First-principles data

formula	symmetry	system	method	remark	isotropic ⁹¹Zr hyperfine coupling a [MHz]
monoclinic ZrO2	P21/c	Ca on Zr's site next to F on O's site, charge 0, spin 1/2, on the O site with 3 Zr at a mean 2.09 Å, about C1 symmetry, nucleus: Zr with 7 O at 1.99 to 2.35 Å, 2.14 Å from the atom with the most spin	HSE06	this charge is never the stable one; the isotropic part is numerically unsure by about 3 MHz; the isotropic part lacks core polarization	14.1